Within r²SCAN+rVV10, CsLiCeCl₆ (P3̄1c, no. 163) is found to have a magnitude of the Li quadrupole coupling constant of 0.014 MHz, a Li NQR frequency ν_NQR (highest line) of 0.007 MHz, an electric field gradient V_zz at Ce of 0.55 ×10²¹ V/m², a cerium electric field gradient (EFG) asymmetry parameter of 0.00, an electric field gradient V_zz at Cl of 3.37 ×10²¹ V/m² and a chlorine electric field gradient (EFG) asymmetry parameter of 0.61.